Simulation summary

[BEEF-vdW] monoclinic Ba₂F₂O₂ (space group C2/m): V/N = 19 Å3/atom
[DFT (r2SCAN)] cubic LiS₂Sb (space group Fd3̄m): formation energy per atom = -0.7 eV/atom
[hybrid DFT (HSE06)] molybdenite (MoS₂) (space group P6₃/mmc): computed energy gap = 1.4 eV
[DFT (r2SCAN)] hexagonal As₃PbRh₆Sb (space group P6̄m2): formation energy per atom = -0.4 eV/atom
[DFT (r2SCAN)] trigonal HgO₆TeZr (space group P312): shear modulus = 24 GPa, elastic modulus = 66 GPa
[DFT (r2SCAN)] α-LiGaO2 (space group R-3m): m*_DOS,e = 0.43 m₀, lightest principal electron mass = 0.38 m₀, maximum directional electron effective mass = 0.58 m₀, splitting between the lowest and next conduction bands at the conduction band minimum = 3.00 eV, valence-band DOS effective mass = 10.68 m₀, hole effective mass in the lightest direction = 1.33 m₀
[an independent-particle absorption spectrum (r2SCAN, shifted to HSE06's gap)] orthorhombic rubidium copper oxide RbCuO₂ (space group Cmcm): ε_∞ (IPA) = 3.40, long-wavelength birefringence in the independent-particle approximation = 0.553, static refractive index in the independent-particle approximation = 1.84, Abbe's number = 14.0, polarization anisotropy of the absorption onset = 0.09 eV, computed blueshift of the optical absorption onset from the electronic band gap = 0.48 eV
[anisotropic Eliashberg theory in PBEsol] YMgPb (space group I4/mmm): superconducting transition temperature from anisotropic Eliashberg theory = 0.0 K
[DFT (r2SCAN)] LuIn2 (space group P6/mmm): total magnetic moment per atom = 0.0 μB per atom
[r2SCAN+rVV10] trigonal Ba₂GeI₆ (space group P3̄): total magnetic moment per atom = 0.0 μB per atom
[DFT (r2SCAN)] triclinic potassium lead oxide K₂PbO₂ (space group P1̄): V/N = 22 Å3/atom
[r2SCAN, averaged at 300 K] AlSn2TaO8 (space group P2): ⟨m_h*⟩ = 3.00 m₀
[hybrid DFT (HSE06)] CsRbW2O6F2 (space group P1): computed E_g^dir = 3.79 eV
[r2SCAN+D4] monoclinic AsS₂Sb₂ (space group C2/m): minimum energy spacing between the highest and second-highest valence bands near the band edge = 0.53 eV, hole effective mass in the lightest direction = 0.22 m₀, highest hole effective mass in any crystal direction = 0.81 m₀, VB1–VB2 splitting at the VBM = 0.62 eV, in-plane electron effective mass anisotropy ratio (max/min) = 1.1, minimum in-plane m_e* = 0.88 m₀
[DFT (r2SCAN)] tetragonal Sc₂Zr₄Ir₃Al intermetallic (space group P4/mbm): V/N = 20 Å3/atom
[r2SCAN+rVV10] cubic zirconium antimonide ZrSb (space group P2₁3): width of the energy window where the principal components of Re ε differ in sign = 0.00 eV, chroma C* = 3, CIELAB L* = 74, a* (redness/greenness) = -1, b* value = 3, minimum principal-axis plasma energy ħω_p,min = 3.84 eV
[r2SCAN+rVV10] CaPbSb2Br4 (space group P3m1): m*_DOS,e = 0.40 m₀, lightest principal electron mass = 0.25 m₀, maximum directional electron effective mass = 2.04 m₀, splitting between the lowest and next conduction bands at the conduction band minimum = 0.53 eV, valence-band DOS effective mass = 3.60 m₀, hole effective mass in the lightest direction = 3.15 m₀
[r2SCAN, of the electrons alone, at long wavelengths] trigonal copper scandium selenide CuScSe₂ (space group P3m1): RI = 3.251, refractive index anisotropy (Δn) = 0.083
[DFT (LDA)] tetragonal barium hafnium nitride BaHfN₂ (space group P4/nmm): 1/α at 30.4 nm (TDDFT) = 12.3 nm, 1/α at 58.4 nm (TDDFT) = 7.1 nm, reflectivity at 30.4 nm (TDDFT) = 1.31 %, reflectivity at 58.4 nm (TDDFT) = 10.4 %
[r2SCAN+rVV10, for one domain at 0 K] tetragonal In₈LuP₉S₃₆ (space group I4̄): unsigned longitudinal piezoelectric modulus d in the c direction = 0.0 pC/N
[r2SCAN, of the electrons alone, at long wavelengths] Bi4O7 (space group P-1): refractive index anisotropy (Δn) = 0.122, RI = 2.481
[DFT-PBEsol] hexagonal LaNi₄Sn intermetallic (space group P6̄m2): V/N = 16 Å3/atom
[r2SCAN, an upper bound] orthorhombic manganese tin fluoride MnSn₂F₆ (space group Ccc2): potential well depth ΔE of the polar state = 27.8 meV/atom, polarisation reversal barrier = 27.8 meV/atom
[DFT (r2SCAN)] trigonal lanthanum aluminum molybdenum oxide LaAlMoO₆ (space group P312): V/N = 13 Å3/atom
[DFT (r2SCAN)] hexagonal calcium gallium germanide CaGaGe (space group P6₃/mmc): total solar absorptance of a smooth, flat surface = 50 %, −ε_1/ε_2 at 555 nm = 0.00, spectral reflectance at 555 nm = 51 %, visible light transmittance of a film 10 nm thick = 22 %, 555 nm reflectivity contrast between light polarizations = 0 points, median-to-maximum ratio of the plasma frequencies along the three principal axes = 0.63
[r2SCAN+rVV10, from the Fermi surface] tetragonal lithium scandium nickel antimonide LiScNi₂Sb₂ (space group P4̄m2): directionally averaged Drude plasma energy = 4.11 eV
[r2SCAN+rVV10] hexagonal Be₃BrP₃Rb₄ (space group P6̄m2): formation energy per atom = -0.6 eV/atom
[DFT (r2SCAN)] orthorhombic YIn₂ intermetallic (space group Cmmm): total magnetic moment per atom = 0.0 μB per atom
[optB86b-vdW] tetragonal BrCsF (space group P4/mmm): density = 4.39 g cm⁻³, E_hull (compound itself excluded from the hull) = 182 meV/atom, DOS(E_F) = 0.20 per eV per atom
[DFT-PBE] tetragonal Ta₃Be₂ intermetallic (space group P4/mbm): formation energy per atom = -0.2 eV/atom
[DFT (r2SCAN)] rhombohedral BaIn₆ intermetallic (space group R3̄m): density = 6.66 g cm⁻³, E_hull (compound itself excluded from the hull) = 28 meV/atom, cohesive energy (E_coh) = 2.69 eV/atom, DOS(E_F) = 0.42 per eV per atom
[DFT (r2SCAN)] monoclinic P₂RhSi₂ (space group C2/c): formation energy per atom = -0.4 eV/atom